Calculated properties

LDA on r2SCAN+rVV10 geometries predicts that a substrate-free HfO2 film with a thickness of 2 cation layers, cut parallel to the (001) plane of the polar Pca21 crystal (polar c axis, 2 O replaced by 2 F apiece on each surface per 26 Å² cell, faces labeled by the as-cut polarization) (remark: not checked against measurements) has an energy of the crystal that it was cut from relative to the bulk monoclinic (P21/c) phase of 48.6 meV per cation.
r2SCAN meta-GGA gives the nitrogen-nitrogen pair (N_i–N_i) in 4H-SiC (4H polytype, charge -2, Cs symmetry, atom: the other of the defect's two N, with 1 C and 3 Si as neighbours) (remark: further local modes may be missing) an on-site force constant (stiffest axis, with all other atoms held) of 43.8 eV/Å², an on-site force constant (middle axis, with all other atoms held) of 28.4 eV/Å² and an on-site force constant (softest axis, with all other atoms held) of 24.3 eV/Å².